With DD-RSH-CAM, we obtain for Pt on Ga's site in GaAl3P4 (space group P-43m) (an ordered alloy) a minimum Pt–P interatomic distance in charge state -1 of 2.35 Å, a platinum displacement from the lattice site in the -1 charge state of 0.17 Å, a minimum Pt–P interatomic distance in charge state -2 of 2.35 Å and a platinum displacement from the lattice site in the -2 charge state of 0.01 Å.